- CdZr [P4/nmm], (1 0 1) surface plane, 8.7 Å thick: r²SCAN density of states within about 0.2 eV of the Fermi level 0.942 states/eV per atom
- Au3BiInSb [P21/m], (1 0 0) surface plane, 14.8 Å thick: rev-vdW-DF2 density of states within about 0.2 eV of the Fermi level 0.401 states/eV per atom
- Au4Si [C2221], (1 0 0) surface plane, 11.7 Å thick: r²SCAN density of states within about 0.2 eV of the Fermi level 0.197 states/eV per atom
- FeIr2Ti3 [P4/mmm], (1 0 1) surface plane, 11.2 Å thick: HSE06 density of states within about 0.2 eV of the Fermi level 0.385 states/eV per atom
- Al2Co3Ga2 [R-3m], (0001) surface plane, 19.2 Å thick: HSE06 density of states within about 0.2 eV of the Fermi level 0.553 states/eV per atom
- CuTi2W [P4/mmm], (1 1 0) surface plane, 6.7 Å thick: r²SCAN+SOC density of states within about 0.2 eV of the Fermi level 1.010 states/eV per atom
- PtAu [P4/nmm], (110) surface, 7.9 Å film: HSE06 density of states within about 0.2 eV of the Fermi level 0.484 states/eV per atom
- AsFe2Ni [I-4], (1 1 0) surface plane, 12.9 Å thick: HSE06 density of states within about 0.2 eV of the Fermi level 0.255 states/eV per atom, spin polarisation near the Fermi level 6.40 %, largest spin moment on one atom 3.241 μB